GGA-PBE predicts that a neutral Ta vacancy in HfTaN2 (P-6m2) (36-atom cell) has a density of states within about 0.4 eV of the Fermi level of 0.342 states/eV per atom.